Simulation summary

crystal  space group  system  method  remark  ²⁷Al principal hyperfine constant A<sub>ii</sub> (smallest in magnitude) [MHz]  intermediate-magnitude principal value of the ²⁷Al hyperfine tensor [MHz]  ²⁷Al principal hyperfine constant A<sub>ii</sub> (largest in magnitude) [MHz]
wurtzite AlN  P63mc  Zr on Al's site next to a vacancy of N, charge 0, spin 1, about Cs symmetry, nucleus: Al with 4 N at 1.87 to 1.90 Å, 5.31 Å from the atom with the most spin, mean of 2 alike  HSE06  rough, as it's sensitive to the k-mesh; the isotropic part lacks core polarization  5.06  5.14  7.72
theta-Al<sub>2</sub>O<sub>3</sub>  C2/m, monoclinic  substitutional Si on the Al site neighboring substitutional Hf on the Al site (Si<sub>Al</sub>–Hf<sub>Al</sub>), charge +1, spin 1/2, on the Al site with 4 O at a mean 1.77 Å and the Al site with 6 O at a mean 1.93 Å, about Cs symmetry, nucleus: Al with 4 O at 1.76 to 1.79 Å, 2.99 Å from the atom with the most spin, mean of 2 alike  HSE06  this charge is never the stable one; the isotropic part lacks core polarization  5.78  6.63  22.8